| crystal | space group | case | method | remark | result | experimental value |
|---|---|---|---|---|---|---|
| La2Co2O3Se2(100) | I4/mmm | thickness t = 6.0 Å | HSEsol | not the ground state | total magnetic moment per atom 0.52 μB per atom | - |
| TaGe2 | - | thin (0001)-oriented layer, thickness ~11 Å, As replacing the outermost Ge atoms | DFT-PBE | - | work function 4.30 eV | - |
| quartz (SiO2) | P3_221 | (10-10) facet, thickness t = 11.4 Å | DFT-PBEsol | - | surface energy γ 2.53 J m⁻² | surface energy = 1 J/m² (quartz, single crystal, (10-10) face) |
| TiSi3C4(11-20) | P3m1 | thickness t = 7.8 Å | AM05 | doubtful: it includes the strain energy of another functional's geometry | surface energy γ 2.40 J m⁻² | - |
| CdCu3S4 | P3m1 | neutral copper vacancy (VCu) (site 2 of 3), 32-atom supercell, elemental reference states | DFT (LDA) | - | ΔE_f 2.10 eV | - |
| Hf2TaNb2C5 | C2/m | - | r2SCAN+rVV10 | - | average DOS within approximately ±0.4 eV of the Fermi level 0.283 states/eV per atom | - |
| TaNb2N3 | P2_1/m | substitutional fluorine on the nitrogen site (FN) (next to 3 Nb and 3 Ta), x_F = 16.7% | DFT-PBEsol | - | average DOS within approximately ±0.4 eV of the Fermi level 0.426 states/eV per atom | - |
| Co2NiSi6(100) | Immm | thickness t = 7.6 Å | DFT-PBE | - | work function 4.99 eV | - |